{"formula": "atomic O adsorbed on Rh(211)", "xc": "rev-vdW-DF2", "remark": "this method missed its lab check", "formation energy relative to H2O(g) and H2(g) [eV]": 0.09}
{"formula": "amorphous indium gallium oxide (1:2 In:Ga) with one O replaced by N", "case": "at an O site originally bonded to Ga at 1.84 Å, In at 2.11 Å, In at 2.19 Å, Fermi level at the conduction band minimum, against ½N2 and ½O2", "xc": "r2SCAN meta-GGA", "remark": "a learned potential made the glass; not checked against measurements, and a related check on crystals missed; one site in one model", "formation energy in charge state -1 [eV]": 3.78}